Compound	Space group	Method	Mean formation energy of a set of vacancies [eV]
Zn<sub>5</sub>Al<sub>7</sub>	Pmm2	DFT-r2SCAN	0.46
Pd<sub>2</sub>Bi	I4/mmm	DFT-PBEsol	0.93
Ti<sub>5</sub>Si<sub>4</sub>	P4<sub>1</sub>2<sub>1</sub>2	DFT-r2SCAN	2.32
NiAs-type CuSn	P63/mmc	DFT-r2SCAN	1.04
Nb<sub>2</sub>MnFe<sub>3</sub>	P6<sub>3</sub>/mmc	DFT-r2SCAN	2.28
ZrCr<sub>2</sub>Al<sub>20</sub>	Fd-3m	DFT-r2SCAN	0.45
ordered ZrGe<sub>0.5</sub>Si<sub>1.5</sub>	C222<sub>1</sub>	DFT-r2SCAN	2.41
FeNiSi	Pnma	DFT-r2SCAN	1.45